DFT results

Within GGA-PBEsol, SrZrO3 (perovskite, 8 f.u.) with 1 In-for-Zr and 1 Ta-for-Zr substitutions (lowest arrangement found, stress-free, space group P-1) (remark: not checked against measurements) is found to have a min. optical phonon freq. at Γ (40 atoms/cell, no NAC) of 66 cm-1 and an ω_max(Γ) (optical modes, 40-atom cell, no LO-TO splitting) of 789 cm-1.

Within GGA-PBEsol, anatase-type TiO2 doped with 1 Ti-site Sc and 1 O-site Cl per 16 formula units (lowest arrangement found, stress-free, space group Pm) (remark: not checked against measurements) is found to have a min. optical phonon freq. at Γ (48 atoms/cell, no NAC) of 59 cm-1 and an ω_max(Γ) (optical modes, 48-atom cell, no LO-TO splitting) of 867 cm-1.